{"compound": "orthorhombic Ca3Ti2O7", "space_group": "No. 36", "method": "r2SCAN", "shear modulus [GPa]": 79, "Young's modulus of elasticity [GPa]": 202}
{"compound": "rhombohedral ordered In0.5Ga0.25Al0.25N", "space_group": "No. 160", "method": "the study of doping limits (r²SCAN+rVV10, against HSE06's band edges)", "p-type doping limit above the VBM [eV]": 0.67, "n-type doping limit below the CBM [eV]": -1.74}
{"compound": "orthorhombic SrPtO3", "space_group": "No. 63", "method": "HSE06", "calculated minimum direct energy gap [eV]": 2.82}
{"compound": "SrCa2F6", "space_group": "I4/mmm", "method": "r2SCAN", "mean atomic volume [Å³ per atom]": 14}
{"compound": "orthorhombic AsS", "space_group": "No. 60", "system": "(021) facet", "method": "r²SCAN+rVV10", "remark": "may be polar", "E_surf [J m⁻²]": 0.4}
{"compound": "orthorhombic Zn4PS2Br", "space_group": "No. 31", "method": "HSE06", "calculated minimum direct energy gap [eV]": 2.75, "calculated Eg (with SOC) [eV]": 2.75, "density ρ [g/cc]": 4.15, "E_hull (compound itself excluded from the hull) [meV per atom]": 16}
{"compound": "rhombohedral NiSnP2S6", "space_group": "No. 146", "method": "r²SCAN+rVV10", "bulk modulus B [GPa]": 30}
{"compound": "Sr2YW2N6", "space_group": "I4/mmm", "method": "r2SCAN", "density ρ [g/cc]": 7.66, "cohesive energy Ec [eV/atom]": 5.98, "DOS at EF [per eV per atom]": 0.099}
{"compound": "orthorhombic Li17MnN6", "space_group": "No. 47", "method": "r2SCAN", "mean atomic volume [Å³ per atom]": 11}
{"compound": "chalcopyrite ZnSiN2", "method": "r²SCAN+rVV10", "ΔHf [eV/atom]": -1.0}
{"compound": "tetragonal ordered Ba0.2Sr0.8O", "space_group": "No. 87", "method": "r²SCAN+rVV10", "bulk modulus B [GPa]": 92}
{"compound": "trigonal CsHf3Sb2", "space_group": "No. 164", "method": "r²SCAN+rVV10", "mean atomic volume [Å³ per atom]": 33}
{"compound": "orthorhombic ordered Mg0.75Zn0.25S", "space_group": "No. 31", "method": "HSE06", "calculated minimum direct energy gap [eV]": 4.25}
{"compound": "GdGe39PSe8S31", "space_group": "P1", "method": "r2SCAN", "density ρ [g/cc]": 4.23, "E_hull (compound itself excluded from the hull) [meV per atom]": 74, "cohesive energy Ec [eV/atom]": 3.65}
{"compound": "triclinic NaLiSn3O7", "space_group": "No. 2", "method": "r²SCAN+rVV10", "mean atomic volume [Å³ per atom]": 13}
{"compound": "hexagonal Ru4B3", "space_group": "No. 186", "method": "r2SCAN", "mean atomic volume [Å³ per atom]": 11}
{"compound": "Co4Rh5Zn", "space_group": "P4/mmm", "method": "r2SCAN", "mean atomic volume [Å³ per atom]": 13}
{"compound": "hexagonal K2Nb3Se6", "space_group": "No. 193", "method": "PBEsol", "net magnetization [μ_B/atom]": 0.0}
{"compound": "trigonal Ti2Cu12O", "space_group": "No. 147", "system": "(0001) facet", "method": "r2SCAN", "E_surf [J m⁻²]": 1.5}
{"compound": "Zn(NH2)F", "space_group": "Pmm2", "method": "r²SCAN+rVV10", "bulk modulus B [GPa]": 48}
{"compound": "orthorhombic Ho2AlGe2", "space_group": "No. 71", "system": "(010) facet", "method": "r2SCAN", "E_surf [J m⁻²]": 1.2}
{"compound": "orthorhombic SrLaCuSe3", "space_group": "No. 62", "method": "r²SCAN, with faces that a learned potential relaxed and DFT didn't", "5 nm particle formation energy from slabs optimized with a machine learning potential rather than DFT [eV/atom]": -1.698}
{"compound": "Ba2HfSnO6", "space_group": "Fm-3m", "method": "r2SCAN", "me* [m_e]": 0.39}
{"compound": "Y5GaTe4", "space_group": "C2/c", "method": "r²SCAN+rVV10", "net magnetization [μ_B/atom]": 0.0}